vdW-DF-C09 predicts that tetragonal Pb3SbY4Zr4 (I4mm) (remark: doubtful: it includes the strain energy of another functional's geometry) has a mixing energy relative to YZrPb and YZrSb in the P4/nmm structure of 1.713 meV atom⁻¹.